[r2SCAN] MgZrIrPt [I-4m2]: plasma energy = 5.00 eV, root-mean-square Fermi velocity = 7.93 ×10⁵ m/s, ρ0λ product = 15.8 ×10⁻¹⁶ Ω m², ωp,min = 2.27 eV, Drude plasma energy (maximum over directions) = 8.04 eV, resistivity × MFP along the best axis = 6.20 ×10⁻¹⁶ Ω m²
[r2SCAN] Ba4AgCuO6 [Cmcm]: stiffness matrix element C44 = 40.4 GPa, stiffness matrix element C55 = 33.0 GPa, stiffness matrix element C66 = 34.9 GPa
[r2SCAN] ScIr2Al [Fm-3m], 193Ir Mössbauer spectrum: Ir IS vs. Ir metal = -0.06 mm/s, ΔEQ(Ir) = 0.00 mm/s
[r2SCAN] BaIr₂Si₂ [I4/mmm]: (ρλ)_max (worst transport axis) = 35.6 ×10⁻¹⁶ Ω m²
[r2SCAN] CaPd₅Au₇ [Imm2]: Pd–Pd nearest-neighbor distance = 2.68 Å, first-neighbor distance r(Pd–Au) = 2.69 Å, first-neighbor distance r(Ca–Au) = 3.06 Å
[r2SCAN] TlLu₂F₇ [Cmmm]: effective mass of electrons along the crystallographic a axis = 0.82 m0, electron effective mass along c = 0.89 m0, electron m* (∥ b) = 1.7 m0
[r²SCAN+U] CaMoO₃ [C2/c]: max. atomic-sphere spin moment ms = 1.56 μB, E(best non-AM order) − E(best AM order) = -24 meV per magnetic atom
[r2SCAN] LiZnSb [F4̄3m]: average Bader volume of Li = 3.8 Å³, average Bader volume of Zn = 19.3 Å³, average Bader volume of Sb = 40.7 Å³
[r2SCAN] Sc₄Ir₂Au [R3̄m]: (ρλ)_max (worst transport axis) = 18.3 ×10⁻¹⁶ Ω m²
[r2SCAN] TbPt₂Si [Pnma]: imaginary part of the interband dielectric function at 0.5 eV = 42, imaginary part of the interband dielectric function at 0.75 eV = 29, imaginary part of the interband dielectric function at 1 eV = 22, imaginary part of the interband dielectric function at 1.25 eV = 22, imaginary part of the interband dielectric function at 1.5 eV = 21, imaginary part of the interband dielectric function at 2 eV = 21
[r²SCAN shifted to the HSE06 gap] Ba₂BiAmO₆ [C2/m]: long-wavelength refractive index = 2.80, optical dielectric constant = 7.83, real refractive index (589 nm) = 3.24, birefringence in the long-wavelength limit = 0.142, Δn at 589 nm = 1.821, optical absorption edge at 1 μm⁻¹ (direct transitions only) = 1.59 eV
[r2SCAN] LaNi9In2 [P4/mbm]: shear modulus = 64.7 GPa, modulus of elasticity in tension = 169 GPa, Poisson's ratio σ = 0.31, volumetric mass density = 8.99 g cm⁻³, incompressibility K = 146 GPa, elastic anisotropy index Aᵁ = 0.14
[r²SCAN+U] Sr3Mn2MoO9 [P-3m1]: Re εr at 633 nm wavelength = 3.5, imaginary part of the dielectric function at 633 nm = 4.6
[HSE06] Cs₂PaUSe₄ [P2/m]: calculated E_gap = 0.0 eV
[r²SCAN+U] BaFeF6 [R-3m]: Fe atomic magnetic moment μ(Fe) = 3.50 μB
[r²SCAN+rVV10] TlAuBr₆ [P1̄]: first-neighbor distance r(Au–Br) = 2.44 Å, first-neighbor distance r(Tl–Br) = 2.52 Å